At the DFT-r2SCAN level, R3m InGaZnO4 with Hf substituted for 4% of the Zn atoms (4.9×10²⁰ cm⁻³) (Ga and Zn segregated into different layers, q = 0 dopants in a periodic supercell, cell fixed at the host r2SCAN lattice, dopant site 3m) (remark: not checked against measurements) shows an average bond length around Hf of 1.972 angstrom, a minimum nearest-neighbour distance of Hf of 1.971 angstrom, a largest first-shell Hf–neighbor separation of 1.973 angstrom, a Hf off-center displacement of 0.05 angstrom and a mean bond distance between the atom to be replaced and its first neighbours in the perfect host crystal of 1.987 angstrom.